Calculated properties

Formula	Space group	Case	Functional	Remark	Result
Si3H8* → SiH3SiHSiH3* + H* on the Ni-terminated (100) surface of δ-Ni2Si (b < a < c setting) with 2.9 PF3/nm² preadsorbed	-	1.05 nm² surface supercell	optB88-vdW//rev-vdW-DF2	the same calculation in rev-vdW-DF2 missed its lab check on clean surfaces' barriers; the layer rearranges into a higher form than its reference, and a lower one may exist	TS energy vs. gas-phase reactant -2.77 eV; difference in gas-referenced transition-state energy between the covered and clean surfaces (covered − clean) -0.03 eV
the gas-phase protolysis BHCl2 + H2 → BH2Cl + HCl	-	-	r2SCAN-D4//ωB97X-D3(BJ)	the same calculation in ωB97M-V missed its lab check on activation energies	ΔH‡(298 K) relative to separated reactants on the singlet surface 126.7 kJ mol⁻¹
InGaZnO4 (amorphous)	-	Zn atom (with a share of the trapped electrons; neighbours O at 1.95 and 1.97 Å; H at 1.61 Å; nearest metal In at 2.63 Å; 1.61 Å from the defect) at an O vacancy holding one H (charge -1; as H on metal; the missing O was bonded to 2 In and 2 Zn; nearest metals Zn at 1.8 Å, Zn at 2.0 Å, In at 2.1 Å, In at 2.6 Å and Zn at 3.8 Å)	r²SCAN	a learned potential made the glass; it may ionize in a larger cell; metals trap two of the electrons, and in HSE06 such forms are almost never as stable as charge +1	increase in s-electron count within the atomic sphere relative to the same atom without the defect 0.10
amorphous phase of TiSi2O6	-	reaction Si-O + H2O → Si-OH + H-O of one molecule with one Si-O bond, product of attack on a representative 1.61 Å Si–O bond, attacked Si initially coordinated by 4 O, leaving O by 2 Si at 155° to that bond	r2SCAN+rVV10	a learned potential made the glass; other bonds change too	r(Si_attacked–O_leaving) 3.31 angstrom; Si(attacked)–O(molecule) distance 1.65 angstrom; distance between the attacking molecule's oxygen and the transferring hydrogen 3.15 angstrom; d(O_leaving–H_transferred) 0.97 angstrom
V substituting for Zr in amorphous Ni50Zr50	-	arithmetic mean over sites	RPBE on r2SCAN geometries	not checked against measurements; a learned potential made the glass; only 1 site gave a value; sites were chosen for an easy hop of the host's atom	energy gained on bringing a Zr vacancy from far away to a neighbouring site -0.12 eV; migration barrier into a neighboring Zr vacancy 0.64 eV
gas-phase dissociation TeCl(NHtBu) → TeCl + NHtBu	-	-	B2GP-PLYP-D3(BJ)//ωB97X-D3(BJ)	not checked against measurements	bond dissociation energy (BDE) at 0 K 2.29 eV
V2AlC	P63/mmc	Bi on Al's site	PBEsol on r2SCAN geometries	not checked against measurements; may not be converged with the cell's size	solution energy of Bi relative to bulk Bi and bulk Al 1.62 eV
HfSiO4	I41/amd	La on Hf's site next to interstitial H, charge 0, atom: Si with 4 O at 1.58 to 1.70 Å, 2.2 Å from the defect	HSE06 ΔSCF on r2SCAN geometries	such values missed their lab check; the frozen core may make Si's shifts 10 to 20% too large	Si 2p core-level binding energy shift from the defect-free crystal 0.47 eV
trimolybdenum silicide	No. 223	Cl_i, ground-state configuration, Cl adjacent to 1 Si and 3 Mo	r²SCAN	-	net Bader charge of chlorine -1.12 e; chlorine atomic volume V from Bader partitioning 13.5 Å³
ceria (cerium dioxide)	No. 225	Ar_i	DD-RSH-CAM	the guest may have taken a host atom's site; this charge state isn't settled	distance between Ar and its nearest neighbor O in the +2 charge state 2.54 angstrom
reaction CuI* → Cu* + I* on Al-terminated θ-CuAl2(001) precovered with 19.2 H per nm²	-	1.46 nm² surface supercell	harmonic transition-state theory on RPBE//rev-vdW-DF2	the layer rearranges into a higher form than its reference, and a lower one may exist; no saddle was found on the path	log10 k_fwd (s⁻¹) at 200 °C 5.3; log10 k_fwd (s⁻¹) at 300 °C 6.7; log10 k_fwd (s⁻¹) at 400 °C 7.7; 300 °C reverse rate constant per site at unit coverages, log10(k/s⁻¹) 8.8; decadic logarithm of the reactive sticking coefficient at 300 °C in the absence of blocking by the layer 0.0
cubic Y2O3	Ia-3	Hf on Y's site, charge -1, on the Y site with 6 O at 2.25 to 2.33 Å, atom: O with 3 Y at 2.19 to 2.27 Å and 1 Hf at 2.76 Å, 2.8 Å from the defect	r²SCAN	-	O Bader charge q (ground state) -1.45 e; shift in the QTAIM atomic charge of O from its value in the defect-free crystal 0.02 e
initially clean Ir(111) after adsorption of 15.7 O atoms per nm²	-	reaction H2O(g) → O(surface) + H2(g), surface unit cell of 0.76 nm²	r2SCAN+rVV10	this method missed its lab check; a rebuilt layer, which a real surface needn't reach	average ΔE of reaction over the coverage range from zero to the present coverage 1.21 eV
anatase titanium dioxide	-	nearest-neighbor N_O–N_O pair, charge +1, spin 1/2, about Cs symmetry, nucleus: N with 1 N at 1.31 Å and 2 Ti at 1.90 to 1.93 Å, part of the defect, 1.31 Å from the atom with the most spin	r2SCAN on HSE06 geometries	this charge is never the stable one; in a test radical the isotropic part was over 25% off the all-electron value	isotropic part of the nitrogen-14 hyperfine tensor 18.2 MHz; dipolar hyperfine coupling T of ¹⁴N (A∥ = A_iso + 2T) 15.6 MHz
Ca-doped wurtzite ZnS with Ca on 4.17% of cation sites	-	fully relaxed, single Zn46Ca2S48 SQS, single domain	GGA-PBEsol	not checked against measurements	d33 3.6 pm/V; d31 -2.0 pm/V; d15 -4.5 pm/V; d33,f with in-plane substrate clamping, along c 2.13 pm/V
ordered Mg0.5Zn0.5Se	No. 115	Nb_Mg, atomically ordered alloy	r2SCAN+rVV10	the spin is unsure	Nb site-projected magnetic moment inside the PAW augmentation sphere, defect charge 0 1.91 μ_B
gas-phase oxidative addition Ru(Me-amd)2(CO) + CH4 → RuH(Me-amd)2(CH3)(CO)	-	Me-amd: N,N'-dimethylacetamidinate	ωB97X-D3(BJ)	-	ΔS_TS (298 K, 1 bar, singlet, step 2 of 2, vs. separated reactants) -160.5 J/(mol K); zero-point vibrational energy (ZPVE) of the transition state relative to the separated reactants for singlet step 2 of 2 2.9 kJ mol⁻¹
hydroxylated α-Al2O3(0001) with a bridging OH density of 15.3 nm⁻²	-	band of the rock of CH3 bonded to Al (the 2nd highest in wavenumber of 3 such; 4 modes per cell) at the reacting site after the step O-SiMe3* + Al2Me6 → O-Al2Me5* + SiMe4 (earlier: SiMe3(NMe2) binds at O-H and loses NMe2 as HNMe2), 1.4 nm² supercell	GGA-PBEsol	such values missed their lab check in r2SCAN+rVV10; the product may have lower forms	mean harmonic wavenumber weighted by IR intensity 714 1/cm
NbAs	I41md	free-standing 2.95 nm thick (001) film, 20 atomic layers, unlike faces with the top one Nb-terminated, with 8.3 H atoms/nm² adsorbed in an ordered layer on the top face, in a competing nonmagnetic state	r²SCAN	its moments are unsure; functionals differ widely on its moments; not relaxed again in its lowest spin state; the magnetic state may be spurious	relative energy per cell of 21 atoms (reference spin state: largest moment 0.43 μB, sum of moments 0.5 μB) 0.008 eV
thermal ALD of NiAl on Al-terminated NiAl(100) from Ni(EtCp)2, then AlCl3, then H2	-	doses: 10 Pa for 2 s then 100 Pa for 10 s then 100 Pa for 10 s, with 5 s purges	a mean-field microkinetic model on optB88-vdW//rev-vdW-DF2 (worse than guessing on published processes)	this model missed its lab check; the model has no sink for the precursor's carbon, so any that stays limits growth; no growth of NiAl, with solid C favoured; that may be false, as this functional puts deposition too far uphill	net growth per cycle of aluminum at a deposition temperature of 300 °C 0.038 atoms/nm²; net growth per cycle of nickel at a deposition temperature of 300 °C 0.040 atoms/nm²; net growth per cycle of aluminum at a deposition temperature of 400 °C 0.0053 atoms/nm²; net growth per cycle of nickel at a deposition temperature of 400 °C 0.0087 atoms/nm²
C_Si + H near the 4H-SiC/SiO2 interface (polar faces)	-	1.4 Å deep in 4H-SiC, interface 2, C-face (000-1) 4H-SiC/SiO2	HSE06	one site in one model; this method missed its lab check	defect level (+1/0) above E_V of 4H-SiC 1.60 eV; defect level (0/-1) above E_V of 4H-SiC 2.82 eV
β-Si3N4(0001) with 6.0 NH2 and 6.0 NH per nm²	-	etch step (*N)2(*NH)Si(OCH3) + H2O(g) → (*N)2(*NH)Si(OH) + CH3OH(g) (H2O replacing OCH3), 1.50 nm² cell	transition-state theory on rev-vdW-DF2//r2SCAN+rVV10	r2SCAN+rVV10 missed its lab check on barriers; a lower path may exist	log10 of the rate of passage through the TS in s⁻¹ per free site from the gas-phase reactant at 1 Torr and 25 °C -29.7; log10 of the rate of passage through the TS in s⁻¹ per free site from the gas-phase reactant at 1 Torr and 250 °C -16.2; log10 of the rate of passage through the TS in s⁻¹ per free site from the gas-phase reactant at 1 Torr and 600 °C -9.0; log10 of the rate constant in s⁻¹ for reaction from the adsorbed state at 25 °C -26.3; log10 of the rate constant in s⁻¹ for reaction from the adsorbed state at 250 °C -9.9; log10 of the rate constant in s⁻¹ for reaction from the adsorbed state at 600 °C -1.2
Si2Cl6 on F-covered, Si-terminated TiSi2(111) (C54 phase, F coverage 13.2 nm⁻²)	-	1.36 nm² surface supercell	RPBE//rev-vdW-DF2	the same calculation in rev-vdW-DF2 missed its lab check on clean surfaces; the surface itself rearranges; the layer rearranges into a lower form than its reference; the layer has a lower arrangement that the search missed; the search may have missed a lower arrangement of the layer; may include a further rebuilding of the surface; the layer is metastable	adsorption energy, with more negative values meaning stronger binding 0.31 eV; change in adsorption energy relative to the clean surface (positive = weaker binding) -0.07 eV
cristobalite-like germanium diselenide	No. 122	N_Se	HSE06	a lower state may be missing; a charge may not be stable; the host's gap may be too narrow; not checked against measurements	charge-state transition level (+/0) referenced to the VBM 0.11 eV; charge-state transition level (+/0) under the CBM 2.33 eV
the aqueous oxidation of the Si-C bond of SiF3-CH2SiH3 (a cluster model of SiC or SiCO) by H2O2 with F⁻	-	3 further explicit waters, etchant at 1 mol/L, its parts already together, multistep oxidation	ωB97M-V/SMD//B3LYP-D4	this method missed its lab check; probably too high, as this functional overestimates saddles with a long O-O bond	Gibbs energy of the third transition state relative to the separated reactants (C-O forms, Si-C breaks and O-O breaks, 25 °C) 93.8 kJ/mol
amorphous indium gallium zinc oxide with an atomic ratio of In:Ga:Zn = 3:1:2	-	In atom (with a share of the trapped electrons; neighbours O at 2.03, 2.13, 2.13, 2.30 and 2.40 Å; nearest metal In at 2.90 Å; 2.17 Å from the defect) at an O vacancy (charge 0; the missing O was bonded to 4 In; nearest metals In at 2.0 Å, In at 2.1 Å, In at 2.2 Å, In at 2.6 Å and Ga at 3.5 Å)	HSE06 ΔSCF on r2SCAN geometries	not checked against measurements; a learned potential made the glass; includes a lasting rearrangement of the glass	ΔE_B(In 3d) with respect to the pristine-film In average -0.49 eV
WBr* → W* + Br* elementary step on the (112) facet of tetragonal WSi2 (Si termination, 14.5 Si/nm² precoverage)	-	1.24 nm² surface supercell	harmonic transition-state theory on RPBE//rev-vdW-DF2	an adsorbed state may be short-lived; the barrier may be too high, as the path starts above the reactants' lowest state; the search may have missed a lower arrangement of the layer	300 °C reverse rate constant per site at unit coverages, log10(k/s⁻¹) 4.4
TiN(111), with a full layer of NH in the places of the next N	-	N atom (in C7H13N2Ti; bonded to 2 H and Ti; accepting an H bond from N, donating an H bond to N) of the adsorbed product of the step N-Ti(C5H5)(NMe2)2* + NH3 → N-Ti(C5H5)(NH2)(NMe2)* + HNMe2 (earlier: TiCp(NMe2)3 binds at N-H and loses NMe2 as HNMe2), coverage 1.08 per nm²	r2SCAN on r2SCAN+rVV10 geometries	an idealized termination; the product may have lower forms; the hole is probably overscreened in this small cell	final-state partial charge on N from Bader analysis, including the charge of the core hole -1.31 e; increase in the adsorbate's Bader electron population with the core hole (an overestimate of the charge transfer) 0.66
baddeleyite-type hafnia	-	substitutional vanadium impurity at the Hf site, charge -2, spin 3/2, about C1 symmetry, nucleus: O with 2 Hf at 1.96 to 2.06 Å and 1 V at 2.04 Å, 2.04 Å from the atom with the most spin	r2SCAN on HSE06 geometries	-	oxygen-17 quadrupole coupling constant (QCC) 0.36 MHz; atomic spin population (Voronoi partitioning) 0.041 electrons
Cl-terminated Si0.5Ge0.5(100)-(2×1) with one Cl per dimer atom	-	etch step H(g) → H (on the site's neighbour Si), with none of the surface's bonds parted (the first reaction of H• near the Si-Si back bond of (*Si)2SiCl2; once the site has reacted with 1 Cl2), near the site: one Si that starts bonded to Si at 2.33, Si at 2.35, Si at 2.35 and Ge at 2.41 Å, 1.22 nm² cell	RPBE//r2SCAN+rVV10	not checked against measurements; includes the strain of a crowded layer; one random arrangement of the alloy	E_ads of the reactant (negative if bound) 0.07 eV; energy of reaction (infinitely separated reactants to product) -0.66 eV
NbF5* → NbF4* + F* step on NbSi2(10-12) with Si termination and 13.7 F per nm² preadsorbed	-	1.53 nm² surface supercell	r2SCAN+rVV10//rev-vdW-DF2	the same calculation in rev-vdW-DF2 missed its lab check on clean surfaces' barriers; the surface itself rearranges; the layer rearranges into a higher form than its reference, and a lower one may exist; may include a further rebuilding of the surface; no saddle, and the path may rise further	maximum energy along the proposed reaction path, relative to the gas-phase reactant 1.64 eV
uncoated wurtzite-phase ZnO (10-10)	-	ordered monolayer of the thiol C2H6S (R-SH → RS* + H*, R = ethyl, H* on a surface anion), molecular coverage 3.98 nm⁻², 2 per periodic cell	rev-vdW-DF2	this kind of calculation missed its lab check	monolayer height, measured from the uncoated surface's highest atom to the molecules' highest atom with H omitted 3.7 angstrom